Relaxed structures from a DFT study of these cases:
- rock-salt MgO with 4 Zn for Mg in 16 formula units; one quasi-random cell, stress-free
- wurtzite MgO with 4 Zn for Mg in 16 formula units; one quasi-random cell, stress-free
- wurtzite ZnO; stress-free

They can include metastable forms, forms that only their symmetry keeps from distorting, and reference structures, such as a clean host or a free molecule. Many lattices were held, and may come from another functional. Learned potentials proposed many of the starting structures, and made any amorphous part.

A crystal, started in the rock salt structure (Mg3ZnO4), relaxed in PBEsol with the lattice free:
{"group": "Fmm2", "cell": {"a": 8.45, "b": 11.954, "c": 11.946}, "sites": [["Mg", "8b", 0.25, 0.25, 0.2387], ["Mg", "8b", 0.25, 0.25, 0.4889], ["Mg", "8c", 0, 0.1247, 0.3643], ["Mg", "8c", 0, 0.1249, 0.1137], ["Mg", "8c", 0, 0.125, 0.8637], ["Mg", "8d", 0.2495, 0, 0.7383], ["O", "4a", 0, 0, 0.2389], ["O", "4a", 0, 0, 0.4872], ["O", "4a", 0, 0, 0.7415], ["O", "4a", 0, 0, 0.9888], ["O", "8c", 0, 0.2485, 0.9874], ["O", "8c", 0, 0.2485, 0.2402], ["O", "16e", 0.2474, 0.1264, 0.115], ["O", "16e", 0.25, 0.1264, 0.8623], ["Zn", "8c", 0, 0.1257, 0.6142], ["Zn", "8d", 0.2496, 0, 0.9883]]}

A crystal, started in the rock salt structure (Mg3ZnO4), relaxed in r2SCAN+rVV10 with the lattice free:
{"group": "Fmm2", "cell": {"a": 8.411, "b": 11.899, "c": 11.895}, "sites": [["Mg", "8b", 0.25, 0.25, 0.2388], ["Mg", "8b", 0.25, 0.25, 0.4888], ["Mg", "8c", 0, 0.1249, 0.3639], ["Mg", "8c", 0, 0.125, 0.1139], ["Mg", "8c", 0, 0.1251, 0.8637], ["Mg", "8d", 0.2499, 0, 0.7385], ["O", "4a", 0, 0, 0.2388], ["O", "4a", 0, 0, 0.4864], ["O", "4a", 0, 0, 0.7418], ["O", "4a", 0, 0, 0.9888], ["O", "8c", 0, 0.2484, 0.9873], ["O", "8c", 0, 0.2484, 0.2403], ["O", "16e", 0.247, 0.1265, 0.1152], ["O", "16e", 0.25, 0.1265, 0.8622], ["Zn", "8c", 0, 0.1256, 0.6142], ["Zn", "8d", 0.2496, 0, 0.9884]]}

A crystal, started in the rock salt structure (Mg3ZnO4), relaxed in LDA with the lattice free:
{"group": "Fmm2", "cell": {"a": 8.351, "b": 11.815, "c": 11.806}, "sites": [["Mg", "8b", 0.25, 0.25, 0.2387], ["Mg", "8b", 0.25, 0.25, 0.4889], ["Mg", "8c", 0, 0.1247, 0.3643], ["Mg", "8c", 0, 0.1249, 0.1138], ["Mg", "8c", 0, 0.125, 0.8637], ["Mg", "8d", 0.2495, 0, 0.7383], ["O", "4a", 0, 0, 0.2389], ["O", "4a", 0, 0, 0.4874], ["O", "4a", 0, 0, 0.7414], ["O", "4a", 0, 0, 0.9888], ["O", "8c", 0, 0.2485, 0.9874], ["O", "8c", 0, 0.2485, 0.2402], ["O", "16e", 0.2475, 0.1263, 0.1149], ["O", "16e", 0.25, 0.1263, 0.8623], ["Zn", "8c", 0, 0.1258, 0.6142], ["Zn", "8d", 0.2495, 0, 0.9883]]}

A crystal, started in the wurtzite structure (12 Mg, 16 O and 4 Zn atoms), relaxed in PBEsol with the lattice free:
32
Lattice="6.9536 -0.0001 0.0004 0.0002 6.031 4.2431 0.0003 -6.0271 4.2376" pbc="T T T"
Mg 0.007 -2.004 2.103
Mg 3.464 -2.01 2.107
O 1.732 -1.005 2.149
O 5.216 -1.002 2.104
Mg 1.746 0.988 2.1
Zn 5.226 1.009 2.117
O 0.014 2.011 2.106
O 3.479 2.013 2.141
O 1.735 -5.022 4.229
O 5.217 -5.014 4.187
Zn 3.486 -4.009 4.22
Mg 6.944 -4.006 4.228
O 3.483 -2.006 4.189
O 6.945 -2.007 4.234
Mg 1.736 -1.009 4.233
Mg 5.216 -0.997 4.229
O 1.74 1.002 4.224
Mg 0.007 2 4.23
Mg 3.476 2.014 4.221
O 6.938 4.018 4.228
Zn 1.739 5.014 4.232
Mg 5.199 5.046 4.232
O 5.22 1.008 4.269
O 3.477 4.027 4.267
Zn 3.484 -1.999 6.346
O 1.736 -1.003 6.313
Mg 5.206 1.025 6.348
O 3.47 2.018 6.305
Mg 6.951 -2.01 6.355
O 5.22 -0.993 6.354
Mg 1.751 1.008 6.356
O 0.01 2.017 6.353

A crystal, started in the wurtzite structure (12 Mg, 16 O and 4 Zn atoms), loosely relaxed in r2SCAN+rVV10 with the lattice free:
32
Lattice="6.9263 0.0001 0.0004 0.0003 6.0051 4.22 0.0002 -6.0028 4.2168" pbc="T T T"
Mg 0.007 -1.998 2.094
Mg 3.452 -2.002 2.096
O 1.725 -1.001 2.137
O 5.198 -1.007 2.094
Mg 1.734 0.986 2.092
Zn 5.205 1.002 2.104
O 0.017 2.008 2.095
O 3.458 1.998 2.133
O 1.722 -4.997 4.208
O 5.204 -5 4.166
Zn 3.473 -3.994 4.2
Mg 6.918 -3.988 4.206
O 3.469 -1.989 4.168
O 6.918 -1.999 4.211
Mg 1.727 -1.002 4.21
Mg 5.197 -0.994 4.207
O 1.73 0.999 4.203
O 5.201 1.002 4.247
Mg 0.005 1.993 4.208
Mg 3.462 2 4.202
O 3.471 4.004 4.245
O 6.908 3.996 4.205
Zn 1.732 4.995 4.208
Mg 5.184 5.018 4.209
Zn 3.468 -1.992 6.314
Mg 6.925 -2 6.321
O 1.722 -0.993 6.279
O 5.206 -0.988 6.32
Mg 1.74 1.006 6.32
Mg 5.189 1.018 6.314
O 0.009 2.01 6.319
O 3.457 2.006 6.274

A crystal, started in the wurtzite structure (12 Mg, 16 O and 4 Zn atoms), loosely relaxed in LDA with the lattice free:
32
Lattice="6.8806 -0.0002 0.0004 0.0001 5.9677 4.1894 0.0004 -5.9633 4.1832" pbc="T T T"
Mg 0.006 -1.983 2.077
Mg 3.428 -1.988 2.08
O 1.714 -0.994 2.12
O 5.161 -0.99 2.078
Mg 1.729 0.98 2.075
Zn 5.17 0.998 2.09
O 0.012 1.989 2.08
O 3.445 1.993 2.112
O 5.16 -4.961 4.135
O 3.446 -1.987 4.137
O 1.718 -4.97 4.175
Zn 3.448 -3.968 4.164
Mg 6.872 -3.965 4.174
O 6.872 -1.986 4.18
Mg 1.718 -0.998 4.179
Mg 5.16 -0.987 4.175
O 1.722 0.992 4.171
O 5.165 0.998 4.214
Mg 0.006 1.98 4.176
Mg 3.44 1.994 4.168
O 3.438 3.986 4.211
O 6.866 3.977 4.175
Zn 1.719 4.963 4.18
Mg 5.144 4.992 4.179
O 1.72 -0.994 6.234
O 3.434 1.997 6.226
Zn 3.448 -1.978 6.265
Mg 6.879 -1.989 6.273
O 5.165 -0.983 6.272
Mg 1.732 0.996 6.274
Mg 5.152 1.013 6.267
O 0.01 1.996 6.272
